DFT results

r2SCAN-D4//ωB97X-D3(BJ) predicts that the gas-phase electron-impact dissociative ionization RuI(CO)2 + e⁻ → I⁺ + Ru(CO)2 + 2e⁻ (remark: not checked against measurements; includes a large, rough spin-orbit shift) has a thermochemical threshold energy at 0 K of 13.33 eV. ωB97X-D3(BJ) predicts that gaseous RuH2Cl⁻ (triplet, anion of: chlorodihydridoruthenium) has a zero-point energy of 0.330 eV. optB88-vdW//r2SCAN+rVV10 predicts that the reaction C2H3O2* → CH3* + CO2 at a full inhibitor layer of acetic acid (bound by AcOH → C2H3O2* + ½ H2; 7.4 per nm²) on bare W(110) (1.48 nm² cell) (remark: r2SCAN+rVV10 missed its lab check on layers' densities and losses; a higher saddle may lie on the way) has an activation barrier of 3.33 eV. transition-state theory on ωB97M-V//r2SCAN+rVV10 gives the reaction N-H* + MoO2Br2 → N-MoO2Br* + HBr on AlN(0001) with θ(NH2) = 0.75 and θ(NH3) = 0.25 per top-layer Al atom (1.00 nm² slab cell, gas phase at 10 Pa) (remark: r2SCAN+rVV10 missed its lab check on sticking probabilities; the adsorbed by-product has given its proton to another atom; the polar slab has an unscreened field) a log10 of the reverse rate constant in s⁻¹ (250 °C) of 10.4.